Formula; Space group; System; experiment; Method; Remark; Result
spinel MgCo2O4; -; temperature: 300; -; HSE06; -; "lattice thermal conductivity in its best direction at 300 K by the Boltzmann equation in HSE06 72.05 W/(m K); mean lattice thermal conductivity with one isotope of each element at 300 K by the Boltzmann equation in HSE06 73.18 W/(m K); share of the heat-carrying phonons' scattering that is by four-phonon collisions at 300 K by the Boltzmann equation in HSE06 1.8 %; free path beyond which half of the heat is carried at 300 K by the Boltzmann equation in HSE06 226.9 nm; lattice thermal conductivity along a at 300 K by the Boltzmann equation in HSE06 72.05 W/(m K); lattice thermal conductivity along b at 300 K by the Boltzmann equation in HSE06 72.05 W/(m K)"
Sr2CoO2I2; I4/mmm; temperature: 300; -; HSE06+D3; without scattering by spins; "lattice thermal conductivity in its best direction at 300 K by the Boltzmann equation in HSE06 3.60 W/(m K); mean lattice thermal conductivity with one isotope of each element at 300 K by the Boltzmann equation in HSE06 2.64 W/(m K); lattice thermal conductivity along a at 300 K by the Boltzmann equation in HSE06 3.60 W/(m K); lattice thermal conductivity along b at 300 K by the Boltzmann equation in HSE06 3.60 W/(m K); lattice thermal conductivity along c at 300 K by the Boltzmann equation in HSE06 0.72 W/(m K)"
Na2NiO2; Immm, #71; temperature: 300; -; HSE06; -; "lattice thermal conductivity in its best direction at 300 K by the Boltzmann equation in HSE06 45.19 W/(m K); mean lattice thermal conductivity with one isotope of each element at 300 K by the Boltzmann equation in HSE06 21.54 W/(m K); share of the heat-carrying phonons' scattering that is by four-phonon collisions at 300 K by the Boltzmann equation in HSE06 12.0 %; free path beyond which half of the heat is carried at 300 K by the Boltzmann equation in HSE06 34.9 nm; lattice thermal conductivity along a at 300 K by the Boltzmann equation in HSE06 9.38 W/(m K); lattice thermal conductivity along b at 300 K by the Boltzmann equation in HSE06 45.19 W/(m K)"
GeTe2; I-42d; temperature: 300; -; HSE06; -; "lattice thermal conductivity in its best direction at 300 K by the Boltzmann equation in HSE06 1.64 W/(m K); mean lattice thermal conductivity with one isotope of each element at 300 K by the Boltzmann equation in HSE06 1.38 W/(m K); share of the heat-carrying phonons' scattering that is by four-phonon collisions at 300 K by the Boltzmann equation in HSE06 21.0 %; free path beyond which half of the heat is carried at 300 K by the Boltzmann equation in HSE06 17.3 nm; lattice thermal conductivity along a at 300 K by the Boltzmann equation in HSE06 1.21 W/(m K); lattice thermal conductivity along b at 300 K by the Boltzmann equation in HSE06 1.21 W/(m K)"
InGa2P3; Imm2, #44; temperature: 300; -; HSE06; -; "lattice thermal conductivity in its best direction at 300 K by the Boltzmann equation in HSE06 59.01 W/(m K); mean lattice thermal conductivity with one isotope of each element at 300 K by the Boltzmann equation in HSE06 55.58 W/(m K); share of the heat-carrying phonons' scattering that is by four-phonon collisions at 300 K by the Boltzmann equation in HSE06 17.4 %; free path beyond which half of the heat is carried at 300 K by the Boltzmann equation in HSE06 563.3 nm; lattice thermal conductivity along a at 300 K by the Boltzmann equation in HSE06 59.01 W/(m K); lattice thermal conductivity along b at 300 K by the Boltzmann equation in HSE06 49.55 W/(m K)"
MgHgS2; P-4m2; -; -; HSE06; -; lattice thermal conductivity in its best direction at 300 K by the Boltzmann equation in HSE06 4.11 W/(m K)
alpha-Bi2Ti4O11; -; temperature: 300; -; HSE06; -; "lattice thermal conductivity in its best direction at 300 K by the Boltzmann equation in HSE06 3.26 W/(m K); mean lattice thermal conductivity with one isotope of each element at 300 K by the Boltzmann equation in HSE06 2.75 W/(m K); share of the heat-carrying phonons' scattering that is by four-phonon collisions at 300 K by the Boltzmann equation in HSE06 7.9 %; free path beyond which half of the heat is carried at 300 K by the Boltzmann equation in HSE06 6.7 nm; lattice thermal conductivity along a at 300 K by the Boltzmann equation in HSE06 2.62 W/(m K); lattice thermal conductivity along b at 300 K by the Boltzmann equation in HSE06 3.26 W/(m K)"
ordered CsBa0.25Sr0.75AsO3; R3, #146; temperature: 300; -; HSE06; -; "lattice thermal conductivity in its best direction at 300 K by the Boltzmann equation in HSE06 0.43 W/(m K); mean lattice thermal conductivity with one isotope of each element at 300 K by the Boltzmann equation in HSE06 0.42 W/(m K); share of the heat-carrying phonons' scattering that is by four-phonon collisions at 300 K by the Boltzmann equation in HSE06 19.7 %; free path beyond which half of the heat is carried at 300 K by the Boltzmann equation in HSE06 8.3 nm; lattice thermal conductivity along a at 300 K by the Boltzmann equation in HSE06 0.43 W/(m K); lattice thermal conductivity along b at 300 K by the Boltzmann equation in HSE06 0.43 W/(m K)"
Sr4HfO6; R-3c; -; -; HSE06; -; lattice thermal conductivity in its best direction at 300 K by the Boltzmann equation in HSE06 3.38 W/(m K)
CuCmO2; P63/mmc, #194; temperature: 300, grain: 50; -; HSE06; without scattering by spins; "lattice thermal conductivity in its best direction at 300 K by the Boltzmann equation in HSE06 15.55 W/(m K); mean lattice thermal conductivity with one isotope of each element at 300 K by the Boltzmann equation in HSE06 13.78 W/(m K); lattice thermal conductivity along a at 300 K by the Boltzmann equation in HSE06 12.86 W/(m K); lattice thermal conductivity along b at 300 K by the Boltzmann equation in HSE06 12.86 W/(m K); lattice thermal conductivity along c at 300 K by the Boltzmann equation in HSE06 15.55 W/(m K)"
CaB2O4; Pbcn, #60; temperature: 300; -; HSE06; -; "lattice thermal conductivity in its best direction at 300 K by the Boltzmann equation in HSE06 7.87 W/(m K); mean lattice thermal conductivity with one isotope of each element at 300 K by the Boltzmann equation in HSE06 4.25 W/(m K); share of the heat-carrying phonons' scattering that is by four-phonon collisions at 300 K by the Boltzmann equation in HSE06 19.1 %; free path beyond which half of the heat is carried at 300 K by the Boltzmann equation in HSE06 4.6 nm; lattice thermal conductivity along a at 300 K by the Boltzmann equation in HSE06 2.16 W/(m K); lattice thermal conductivity along b at 300 K by the Boltzmann equation in HSE06 7.87 W/(m K)"
SnGeO4; Cmmm; temperature: 300; -; HSE06; -; "lattice thermal conductivity in its best direction at 300 K by the Boltzmann equation in HSE06 40.57 W/(m K); mean lattice thermal conductivity with one isotope of each element at 300 K by the Boltzmann equation in HSE06 35.24 W/(m K); share of the heat-carrying phonons' scattering that is by four-phonon collisions at 300 K by the Boltzmann equation in HSE06 3.5 %; free path beyond which half of the heat is carried at 300 K by the Boltzmann equation in HSE06 68.6 nm; lattice thermal conductivity along a at 300 K by the Boltzmann equation in HSE06 26.11 W/(m K); lattice thermal conductivity along b at 300 K by the Boltzmann equation in HSE06 35.00 W/(m K)"
AgAlSi2As4; I-4; temperature: 300, grain: 50; -; HSE06; -; "lattice thermal conductivity in its best direction at 300 K by the Boltzmann equation in HSE06 13.25 W/(m K); mean lattice thermal conductivity with one isotope of each element at 300 K by the Boltzmann equation in HSE06 12.52 W/(m K); share of the heat-carrying phonons' scattering that is by four-phonon collisions at 300 K by the Boltzmann equation in HSE06 12.7 %; free path beyond which half of the heat is carried at 300 K by the Boltzmann equation in HSE06 261.7 nm; lattice thermal conductivity along a at 300 K by the Boltzmann equation in HSE06 13.25 W/(m K); lattice thermal conductivity along b at 300 K by the Boltzmann equation in HSE06 13.25 W/(m K)"
Sr5Bi2O2; P4/mmm; temperature: 300; -; HSE06; -; "lattice thermal conductivity in its best direction at 300 K by the Boltzmann equation in HSE06 2.05 W/(m K); mean lattice thermal conductivity with one isotope of each element at 300 K by the Boltzmann equation in HSE06 1.97 W/(m K); share of the heat-carrying phonons' scattering that is by four-phonon collisions at 300 K by the Boltzmann equation in HSE06 10.0 %; free path beyond which half of the heat is carried at 300 K by the Boltzmann equation in HSE06 11.1 nm; lattice thermal conductivity along a at 300 K by the Boltzmann equation in HSE06 2.05 W/(m K); lattice thermal conductivity along b at 300 K by the Boltzmann equation in HSE06 2.05 W/(m K)"
Mg2CdO3; P-3m1, #164; temperature: 300; -; HSE06; -; "lattice thermal conductivity in its best direction at 300 K by the Boltzmann equation in HSE06 10.78 W/(m K); mean lattice thermal conductivity with one isotope of each element at 300 K by the Boltzmann equation in HSE06 9.85 W/(m K); share of the heat-carrying phonons' scattering that is by four-phonon collisions at 300 K by the Boltzmann equation in HSE06 7.7 %; free path beyond which half of the heat is carried at 300 K by the Boltzmann equation in HSE06 13.7 nm; lattice thermal conductivity along a at 300 K by the Boltzmann equation in HSE06 10.78 W/(m K); lattice thermal conductivity along b at 300 K by the Boltzmann equation in HSE06 10.78 W/(m K)"
TiO2; C2/m, #12; temperature: 300; TiO2 (rutile, P42/mnm): thermal conductivity 8.8 W/(m K) (single crystal, in the basal plane, 313 K); HSE06; -; "lattice thermal conductivity in its best direction at 300 K by the Boltzmann equation in HSE06 9.83 W/(m K); mean lattice thermal conductivity with one isotope of each element at 300 K by the Boltzmann equation in HSE06 6.93 W/(m K); share of the heat-carrying phonons' scattering that is by four-phonon collisions at 300 K by the Boltzmann equation in HSE06 7.7 %; free path beyond which half of the heat is carried at 300 K by the Boltzmann equation in HSE06 54.6 nm; lattice thermal conductivity along a at 300 K by the Boltzmann equation in HSE06 3.67 W/(m K); lattice thermal conductivity along b at 300 K by the Boltzmann equation in HSE06 9.83 W/(m K)"
MgFeF4; Cmmm; temperature: 300; -; HSE06; without scattering by spins; "lattice thermal conductivity in its best direction at 300 K by the Boltzmann equation in HSE06 11.30 W/(m K); mean lattice thermal conductivity with one isotope of each element at 300 K by the Boltzmann equation in HSE06 9.03 W/(m K); lattice thermal conductivity along a at 300 K by the Boltzmann equation in HSE06 7.34 W/(m K); lattice thermal conductivity along b at 300 K by the Boltzmann equation in HSE06 8.35 W/(m K); lattice thermal conductivity along c at 300 K by the Boltzmann equation in HSE06 11.30 W/(m K)"
Li2CuVS4; P-42m; temperature: 300; -; HSE06; -; "lattice thermal conductivity in its best direction at 300 K by the Boltzmann equation in HSE06 10.10 W/(m K); mean lattice thermal conductivity with one isotope of each element at 300 K by the Boltzmann equation in HSE06 5.49 W/(m K); share of the heat-carrying phonons' scattering that is by four-phonon collisions at 300 K by the Boltzmann equation in HSE06 21.6 %; free path beyond which half of the heat is carried at 300 K by the Boltzmann equation in HSE06 57.6 nm; lattice thermal conductivity along a at 300 K by the Boltzmann equation in HSE06 3.14 W/(m K); lattice thermal conductivity along b at 300 K by the Boltzmann equation in HSE06 3.14 W/(m K)"
NiMnO2; R-3m, #166; temperature: 300, grain: 20; -; HSE06; without scattering by spins; "lattice thermal conductivity in its best direction at 300 K by the Boltzmann equation in HSE06 17.90 W/(m K); mean lattice thermal conductivity with one isotope of each element at 300 K by the Boltzmann equation in HSE06 16.66 W/(m K); lattice thermal conductivity along a at 300 K by the Boltzmann equation in HSE06 15.78 W/(m K); lattice thermal conductivity along b at 300 K by the Boltzmann equation in HSE06 15.78 W/(m K); lattice thermal conductivity along c at 300 K by the Boltzmann equation in HSE06 17.90 W/(m K)"
RbCrVO3F3; P21/m, #11; temperature: 300; -; HSE06; without scattering by spins; "lattice thermal conductivity in its best direction at 300 K by the Boltzmann equation in HSE06 1.50 W/(m K); mean lattice thermal conductivity with one isotope of each element at 300 K by the Boltzmann equation in HSE06 1.17 W/(m K); lattice thermal conductivity along a at 300 K by the Boltzmann equation in HSE06 1.08 W/(m K); lattice thermal conductivity along b at 300 K by the Boltzmann equation in HSE06 1.50 W/(m K); lattice thermal conductivity along c at 300 K by the Boltzmann equation in HSE06 0.92 W/(m K)"
B6P; R-3m, #166; temperature: 300, grain: 2; thermal conductivity 0.38 W/(cm K) (polycrystal, 298 K, impure oligocrystalline sample); HSE06; -; "lattice thermal conductivity in its best direction at 300 K by the Boltzmann equation in HSE06 229.00 W/(m K); mean lattice thermal conductivity with one isotope of each element at 300 K by the Boltzmann equation in HSE06 251.00 W/(m K); share of the heat-carrying phonons' scattering that is by four-phonon collisions at 300 K by the Boltzmann equation in HSE06 0.9 %; free path beyond which half of the heat is carried at 300 K by the Boltzmann equation in HSE06 600.6 nm; lattice thermal conductivity along a at 300 K by the Boltzmann equation in HSE06 229.00 W/(m K); lattice thermal conductivity along b at 300 K by the Boltzmann equation in HSE06 229.00 W/(m K)"
CuGa2AsSe2; I-4m2, #119; -; -; HSE06; -; lattice thermal conductivity in its best direction at 300 K by the Boltzmann equation in HSE06 9.78 W/(m K)
GaSbO4; Cmmm, #65; temperature: 300; -; HSE06; -; "lattice thermal conductivity in its best direction at 300 K by the Boltzmann equation in HSE06 44.88 W/(m K); mean lattice thermal conductivity with one isotope of each element at 300 K by the Boltzmann equation in HSE06 33.23 W/(m K); share of the heat-carrying phonons' scattering that is by four-phonon collisions at 300 K by the Boltzmann equation in HSE06 4.9 %; free path beyond which half of the heat is carried at 300 K by the Boltzmann equation in HSE06 60.9 nm; lattice thermal conductivity along a at 300 K by the Boltzmann equation in HSE06 17.73 W/(m K); lattice thermal conductivity along b at 300 K by the Boltzmann equation in HSE06 35.87 W/(m K)"
LiCaN; Pna21, #33; temperature: 300; -; HSE06; -; "lattice thermal conductivity in its best direction at 300 K by the Boltzmann equation in HSE06 2.47 W/(m K); mean lattice thermal conductivity with one isotope of each element at 300 K by the Boltzmann equation in HSE06 1.96 W/(m K); share of the heat-carrying phonons' scattering that is by four-phonon collisions at 300 K by the Boltzmann equation in HSE06 15.5 %; free path beyond which half of the heat is carried at 300 K by the Boltzmann equation in HSE06 6.4 nm; lattice thermal conductivity along a at 300 K by the Boltzmann equation in HSE06 1.32 W/(m K); lattice thermal conductivity along b at 300 K by the Boltzmann equation in HSE06 2.05 W/(m K)"
FeCrO3; R3c, #161; temperature: 300; -; HSE06; without scattering by spins; "lattice thermal conductivity in its best direction at 300 K by the Boltzmann equation in HSE06 21.81 W/(m K); mean lattice thermal conductivity with one isotope of each element at 300 K by the Boltzmann equation in HSE06 20.60 W/(m K); lattice thermal conductivity along a at 300 K by the Boltzmann equation in HSE06 19.85 W/(m K); lattice thermal conductivity along b at 300 K by the Boltzmann equation in HSE06 19.85 W/(m K); lattice thermal conductivity along c at 300 K by the Boltzmann equation in HSE06 21.81 W/(m K)"
TlCuF6; R-3, #148; temperature: 300; -; HSE06; without scattering by spins; "lattice thermal conductivity in its best direction at 300 K by the Boltzmann equation in HSE06 5.52 W/(m K); mean lattice thermal conductivity with one isotope of each element at 300 K by the Boltzmann equation in HSE06 4.34 W/(m K); lattice thermal conductivity along a at 300 K by the Boltzmann equation in HSE06 3.75 W/(m K); lattice thermal conductivity along b at 300 K by the Boltzmann equation in HSE06 3.75 W/(m K); lattice thermal conductivity along c at 300 K by the Boltzmann equation in HSE06 5.52 W/(m K)"
LaNiBi; F-43m, #216; temperature: 300; -; HSE06; -; "lattice thermal conductivity in its best direction at 300 K by the Boltzmann equation in HSE06 4.56 W/(m K); mean lattice thermal conductivity with one isotope of each element at 300 K by the Boltzmann equation in HSE06 4.58 W/(m K); share of the heat-carrying phonons' scattering that is by four-phonon collisions in HSE06 at 300 K 17 %; free path beyond which half of the heat is carried at 300 K by the Boltzmann equation in HSE06 16.0 nm; lattice thermal conductivity along a at 300 K by the Boltzmann equation in HSE06 4.56 W/(m K); lattice thermal conductivity along b at 300 K by the Boltzmann equation in HSE06 4.56 W/(m K)"
K6NaCaSc(CN2)6; R3m, #160; temperature: 300; -; HSE06; -; "lattice thermal conductivity in its best direction at 300 K by the Boltzmann equation in HSE06 1.00 W/(m K); mean lattice thermal conductivity with one isotope of each element at 300 K by the Boltzmann equation in HSE06 0.89 W/(m K); share of the heat-carrying phonons' scattering that is by four-phonon collisions at 300 K by the Boltzmann equation in HSE06 40.1 %; free path beyond which half of the heat is carried at 300 K by the Boltzmann equation in HSE06 3.6 nm; lattice thermal conductivity along a at 300 K by the Boltzmann equation in HSE06 1.00 W/(m K); lattice thermal conductivity along b at 300 K by the Boltzmann equation in HSE06 1.00 W/(m K)"
BeZn8As6; P21; temperature: 300; -; HSE06; -; "lattice thermal conductivity in its best direction at 300 K by the Boltzmann equation in HSE06 1.66 W/(m K); mean lattice thermal conductivity with one isotope of each element at 300 K by the Boltzmann equation in HSE06 1.61 W/(m K); share of the heat-carrying phonons' scattering that is by four-phonon collisions at 300 K by the Boltzmann equation in HSE06 6.5 %; free path beyond which half of the heat is carried at 300 K by the Boltzmann equation in HSE06 43.1 nm; lattice thermal conductivity along a at 300 K by the Boltzmann equation in HSE06 1.55 W/(m K); lattice thermal conductivity along b at 300 K by the Boltzmann equation in HSE06 1.62 W/(m K)"
TmHO; F-43m, #216; temperature: 300; -; HSE06; -; "lattice thermal conductivity in its best direction at 300 K by the Boltzmann equation in HSE06 32.94 W/(m K); mean lattice thermal conductivity with one isotope of each element at 300 K by the Boltzmann equation in HSE06 32.96 W/(m K); share of the heat-carrying phonons' scattering that is by four-phonon collisions at 300 K by the Boltzmann equation in HSE06 7.8 %; free path beyond which half of the heat is carried at 300 K by the Boltzmann equation in HSE06 98.6 nm; lattice thermal conductivity along a at 300 K by the Boltzmann equation in HSE06 32.94 W/(m K); lattice thermal conductivity along b at 300 K by the Boltzmann equation in HSE06 32.94 W/(m K)"
LuCu6Ta7O22; C2, #5; temperature: 300; -; HSE06; -; "lattice thermal conductivity in its best direction at 300 K by the Boltzmann equation in HSE06 3.06 W/(m K); mean lattice thermal conductivity with one isotope of each element at 300 K by the Boltzmann equation in HSE06 2.76 W/(m K); share of the heat-carrying phonons' scattering that is by four-phonon collisions at 300 K by the Boltzmann equation in HSE06 10.9 %; free path beyond which half of the heat is carried at 300 K by the Boltzmann equation in HSE06 10.8 nm; lattice thermal conductivity along a at 300 K by the Boltzmann equation in HSE06 2.76 W/(m K); lattice thermal conductivity along b at 300 K by the Boltzmann equation in HSE06 3.06 W/(m K)"
Pd3SnO8; P2/m, #10; temperature: 300; -; HSE06; -; "lattice thermal conductivity in its best direction at 300 K by the Boltzmann equation in HSE06 103.41 W/(m K); mean lattice thermal conductivity with one isotope of each element at 300 K by the Boltzmann equation in HSE06 51.40 W/(m K); share of the heat-carrying phonons' scattering that is by four-phonon collisions at 300 K by the Boltzmann equation in HSE06 5.8 %; free path beyond which half of the heat is carried at 300 K by the Boltzmann equation in HSE06 104.1 nm; lattice thermal conductivity along a at 300 K by the Boltzmann equation in HSE06 5.50 W/(m K); lattice thermal conductivity along b at 300 K by the Boltzmann equation in HSE06 103.41 W/(m K)"